Calculated properties

Within r²SCAN, NaTl₂TmF₆ (space group #12) is found to have a heat of formation of -3.17 eV/atom.

La₂ScPt₄Ge₃ (space group #115) was studied in r²SCAN, where its heat of formation equals -1.09 eV/atom.

Within r²SCAN, BaPt₂BiAs (space group #11) is found to have a heat of formation of -0.76 eV/atom.

V₅NiRh₆ (space group #71) was studied in r²SCAN, where its heat of formation equals -0.38 eV/atom.

Li3Tb2SbS6 (space group C2/m) was studied in r²SCAN, where its heat of formation equals -1.66 eV/atom.

Within r2SCAN+rVV10, KIO₂Cl₂ (space group #63) is found to have a heat of formation of -0.92 eV/atom.

BaAg₂CrSe₄ (space group #23) was studied in r2SCAN+rVV10, where its heat of formation equals -0.82 eV/atom.

Sr2Ni(PO4)2 (space group P21/c) was studied in r2SCAN+U, where its heat of formation equals -2.84 eV/atom.

La₄Al₃Sn (space group #25) was studied in r²SCAN, where its heat of formation equals -0.56 eV/atom.

MgAu₆In (space group #139) was studied in r²SCAN, where its heat of formation equals -0.24 eV/atom.

C₁₈H₁₃Br₂Cl (space group #5) was studied in r2SCAN+rVV10, where its heat of formation equals -0.01 eV/atom.

Within r²SCAN, W₃FeB₃ (space group #63) is found to have a heat of formation of -0.37 eV/atom.

Ti₂NbC₃ (space group #62) was studied in r²SCAN, where its heat of formation equals -0.90 eV/atom.

Li₂InAlF₆ (space group #44) was studied in r²SCAN, where its heat of formation equals -3.15 eV/atom.

KGaPu₂Cl₈ (space group #10) was studied in r2SCAN+rVV10, where its heat of formation equals -2.16 eV/atom.

Y₂Au₂Zn (space group #127) was studied in r²SCAN, where its heat of formation equals -0.74 eV/atom.